First-principles data

WC predicts that a sheet of HfZrS₂Se₂ has an EA of 5.3 eV.
LDA predicts that a sheet of GeBiSbS₄ (biaxial in-plane strain ε = +1%) (remark: doubtful) has an EA of 5.2 eV.
r2SCAN gives a sheet of HfSnS₂Se₂ an EA of 6.2 eV.
r2SCAN gives a sheet of ZrTiS₂Se₂ an EA of 5.5 eV.
HSE06@PBE gives a sheet of Sb₃InSe₂Te₄ (uniaxial ΔL/L0 = +0.75% along the in-plane direction orthogonal to a shortest lattice vector) (remark: doubtful) an EA of 4.3 eV.
r2SCAN gives a sheet of gallium telluride an EA of 3.7 eV.
r2SCAN+SOC predicts that a sheet of chromium molybdenum oxide CrMoO₆ (remark: doubtful) has an EA of 7.6 eV.
LDA predicts that a sheet of TiSeTe has an EA of 5.6 eV.
rSCAN gives a sheet of NiClI (remark: doubtful) an EA of 4.4 eV.
PBE+D3 gives a sheet of bismuth sulfide an EA of 5.4 eV.
PBEsol gives a sheet of WMoSe4 (+1% biaxial strain in its plane) an EA of 3.8 eV.
HSE06@PBE gives a sheet of ordered In₀.₅Ga₀.₅Se (remark: doubtful) an EA of 4.1 eV.